Calculated properties

Calculations on the gas-phase dissociation AlCl2(OtBu) → AlCl(OtBu) + Cl with PBE0-D3(BJ)//ωB97X-D3(BJ) (remark: not checked against measurements) yield a dissociation energy at 0 K of 4.90 eV. Calculations on an isolated pair of neutral Cu and Br atoms (lowest electronic state found, relative to the separate atoms) with scalar-relativistic Hartree-Fock (remark: not checked against measurements) yield an interaction potential at an internuclear distance of 0.25 Å of 10334.5 eV, an interaction potential at an internuclear distance of 0.3 Å of 6820.8 eV, an interaction potential at an internuclear distance of 0.35 Å of 4495.3 eV, an interaction potential at an internuclear distance of 0.4 Å of 3089.2 eV, an interaction potential at an internuclear distance of 0.45 Å of 2214.9 eV and an interaction potential at an internuclear distance of 0.5 Å of 1622.9 eV.